Computed values

rev-vdW-DF2//r²SCAN+rVV10 run on a rearranged form of amorphous InGaZnO4 with OH, after replacing 3.4 OH per nm² by Br, 1.16 nm² cell (remark: a rebuilt layer, which a real surface needn't reach; one patch of a glass that a learned potential made) finished: change in the vacuum level from the unmodified surface, with potentials aligned deep in the slab = 0.66 eV
RPBE run on Σ3 [1-10] tilt ATGB in fcc Al with (771) and (113) terminating planes (remark: not checked against measurements) finished: work of separation = 1.54 J m⁻²
r²SCAN run on wurtzite GaN with In on 16.7% of the cation sites, (0001) film at 0% biaxial strain, one quasi-random Ga40In8N48 cell, single domain (remark: not checked against measurements) finished: 33 component of the piezoelectric stress tensor e = 0.83 C m⁻², 31 component of the piezoelectric stress tensor e = -0.45 C m⁻², 15 component of the piezoelectric stress tensor e = -0.31 C m⁻², e31,f piezoelectric coefficient of a substrate-clamped film = -0.67 C m⁻²
ωB97M-V/C-PCM//B3LYP-D4 run on the aqueous cleavage of the Si-O bond of Si(OH)3-OGa(OH)2(H2O) (a cluster model of a silicate of Ga) by H3PO4, 3 further explicit waters, etchant at 1 mol/L, associative path (remark: this method missed its lab check; the metal has fewer neighbors than in many solids, so may react far more easily than its film; the metal may hold too few waters; forms with a further bridge, which can be much lower, were left out) finished: activation free energy at 25 °C (largest rise from the reactants or any earlier minimum) = 73.2 kJ/mol, log10 of the reaction rate per bond in 1/s from the Eyring equation at 25 °C with 1 M etchant = 0.0
r²SCAN run on C in Fd-3m, under (111)[11-2] shear, all other stress components relaxed finished: lowest vibrational frequency of a small supercell strained 28% in shear (rigid translations removed, imaginary shown as negative) = 16.09 THz
DLPNO-CCSD(T)/CBS//B3LYP-D4 plus ωB97M-V/SMD solvation run on hydrolytic cleavage of the Si-Si bond of SiH₂(OH)-SiH₃ in liquid water (cluster model for Si), extra explicit H2O: 3, medium: pure water, mechanism: direct with no adduct (remark: this method missed its lab check; in ωB97M-V/SMD it lies below a neighboring minimum, so is no barrier from that side) finished: Gibbs free energy of TS2 (2 H transfers) relative to the separated reactants at 25 °C = 88.7 kJ/mol
HSE06 run on Si-doped t-ZrO₂ (P42/nmc) at 6.25% of cation sites, with dopants filling successive neighbouring cation planes perpendicular to the polar-phase b axis, fully relaxed Zr₃₀Si₂O₆₄ supercell (remark: not checked against measurements) finished: calculated electronic band gap (counting any defect levels) = 5.81 eV
r²SCAN run on Ge in Fd-3m, Te on Ge's site at the coherent twin boundary on (111), charge state 0 (remark: not checked against measurements; the reference site may not be converged; the charge may not stay on the guest; a lower structure may be missing) finished: ΔE_seg (site adjacent to the fault plane, nearest position, negative = segregation favored) = -0.122 eV, E_seg at the most stable site near the fault, negative for binding = -0.285 eV, change in fault energy per 1% of sites, estimated for a dilute random solid solution = -6.7 mJ/m²
PBEsol run on wurtzite-structure ZnO with 50% of its cation sites occupied by Mg, (0001) thin film under +1% biaxial strain, one quasirandom Zn₂₄Mg₂₄O₄₈ supercell, monodomain state (remark: the same calculation in r2SCAN+rVV10 missed its lab check) finished: d33,eff of a clamped film along the film normal = 11.30 pm/V
ωB97M-V//ωB97X-D3(BJ) run on gaseous TaMe2, name: dimethyltantalum (remark: a ground state's spin is unsure) finished: Ta 5d weight in the excess-electron MO of the relaxed anion = 96 %, RMS radius of the excess-electron orbital in the relaxed anion = 1.5 Å
harmonic transition-state theory on r²SCAN+rVV10//rev-vdW-DF2 run on the reaction MoH2Cp2* → MoH2(cyclo[CCHCHCHCH])(Cp)* + H* on Mo/N-terminated β-Mo2N(001) (remark: the same calculation in rev-vdW-DF2 missed its lab check on barriers; it probably has a faster way to split) finished: 200 °C forward rate constant, log10(k/s⁻¹) = 8.2, 300 °C forward rate constant, log10(k/s⁻¹) = 9.0, 400 °C forward rate constant, log10(k/s⁻¹) = 9.5, base-10 logarithm of the per-site reverse rate constant in s⁻¹ at 300 °C and unit coverages = 5.3, log10 of the reactive sticking probability at 300 °C = 0.0
HSE06 run on a-Al₂O₃-coated a-InGa₃Zn₂O₈, O atom (bonded to 1 H at 0.96 Å, 1 Ga at 1.95 Å and 1 Zn at 2.06 Å; bonded to the added H; 1.6 Å into the amorphous InGa3Zn2O8 from the interface) at an O vacancy with added 2 H (charge +2; 0.9 Å into the amorphous InGa3Zn2O8 from the interface) in a stack (remark: one small model of the interface; includes a wider rearrangement of the stack) finished: q_IAO(O) in the ground state = -0.86 e